Calculated properties

gas-phase protolysis Ir(C2H4)2Cp + HCOOH → Ir(C2H4)2(HCOO) + CpH by PBE0-D3(BJ)//ωB97X-D3(BJ) (remark: the same calculation in ωB97M-V missed its lab check on transition metals' reaction enthalpies) → enthalpy of reaction at 298 K 106.5 kJ/mol